Calculated properties

When an intermediate (IM) formed from AlF$_{3}$ and GeH$_{2}$ en route to the insertion product Al(GeH$_{2}$F)F$_{2}$ in the gas phase (in the singlet state, with the new bonds and those yet to be cleaved) is calculated with ωB97X-D3(BJ), the relative entropy at 298 K and 1 bar (vs. separated reactants) is -138.9 J/(mol K), the bond length d_Al–H of the additional bond between the two reacting species is 1.73 Å, the Al-H MBO (additional reactant–reactant bond) is 0.45 and the q$_{Hirshfeld}$ (first reactant fragment) is -0.16 e.